Computed values

Q: What does GGA-PBEsol give for ordered Mg$_{0.5}$Cd$_{0.5}$Se (P3m1, no. 156)?
A: The calculated electronic band gap is 1.29 eV.